Compound; Symmetry; System; lab value; Method; Result
Cr3Te2Se2; C2/m; -; -; r²SCAN; "maximum on-site magnetic moment 3.39 μB; volume magnetization μ0M 0.73 T; unsigned degree of spin polarisation at EF 100 %; energy of the lowest non-ferromagnetic order relative to the ferromagnetic state 28 meV per magnetic atom"
MgHgS₂; No. 122; -; -; r2SCAN+rVV10; formation energy from the elements -0.92 eV per atom
Hg₂Al₂S₅; No. 5; -; -; r²SCAN; cell volume per atom 23.4 A^3/atom
Pt₇Zn; No. 225; -; -; r²SCAN; formation energy from the elements -0.21 eV per atom
KTiO(OH)3; R-3; -; -; HSE; calculated band gap Eg 6.77 eV
KBa₅BiZn₃Ge₅O₂₁; No. 3; -; -; r²SCAN; formation energy from the elements -2.17 eV per atom
Ca4MgSn3; I4/mcm; -; -; r²SCAN; mean formation energy of a set of vacancies 1.14 eV
CdBeSe2; Pna21; -; -; r²SCAN; magnetic moment 0.00 μB/atom
dicobalt boride; No. 140; -; density = 8.05 g/cm³ (tetragonal); r²SCAN; "density 8.29 g/cc; energy above the lowest-energy combination of other phases 8 meV atom⁻¹; cohesion energy 5.37 eV per atom; D(EF) 0.40 per eV per atom"
Rb2NaInF6; Fm-3m; -; -; DD-r2SCANH with spin-orbit coupling; calculated band gap Eg 11.48 eV
Re₂FeNi₁₂Rh₈B₆; No. 225; -; -; r²SCAN; cell volume per atom 10.9 A^3/atom
Al₂WN₄; No. 82; -; -; r2SCAN+rVV10; cell volume per atom 12.7 A^3/atom
Ca₂NiSn₆; No. 225; -; -; r²SCAN; "density 6.20 g/cc; energy above the lowest-energy combination of other phases 160 meV atom⁻¹; cohesion energy 3.41 eV per atom; D(EF) 0.41 per eV per atom"
Fe₂Co₄Pt₉Al; No. 123; (112) surface plane; -; r²SCAN; workfunction 4.78 eV
HgZnO₂; No. 166; -; -; HSE; "calculated direct band gap 2.48 eV; calculated band gap including spin-orbit coupling 2.43 eV; density 9.06 g/cc; energy above the lowest-energy combination of other phases 90 meV atom⁻¹"
Ga₆Sb₅Se₆; No. 3; -; -; HSE; calculated band gap Eg 1.36 eV